HSE06 run on 4H-silicon carbide, complex formed by substitutional vanadium on the Si site and the F interstitial, 4H polytype, charge -1, spin 1/2, on the hexagonal site of Si, about Cs symmetry, nucleus: Si with 4 C at 1.89 to 1.91 Å, 3.11 Å from the atom with the most spin, mean of 2 alike (remark: a mean over unlike nuclei or directions; the isotropic part lacks core polarization) finished: ²⁹Si principal hyperfine coupling constant (smallest in magnitude) = -6.06 MHz, ²⁹Si principal hyperfine coupling constant (intermediate in magnitude) = -6.71 MHz, silicon-29 hyperfine interaction along the principal axis of strongest coupling = -8.81 MHz
HSE06 run on diamond cubic silicon (Fd-3m, #227), Ga_Si–Mn_i center, charge +1, spin 5/2, about C3v symmetry, nucleus: Si with 4 Si at 2.35 to 2.36 Å, 4.48 Å from the atom with the most spin, mean of 6 alike (remark: the isotropic part lacks core polarization) finished: ²⁹Si principal hyperfine coupling constant (smallest in magnitude) = -0.95 MHz, ²⁹Si principal hyperfine coupling constant (intermediate in magnitude) = -1.06 MHz, silicon-29 hyperfine interaction along the principal axis of strongest coupling = -1.72 MHz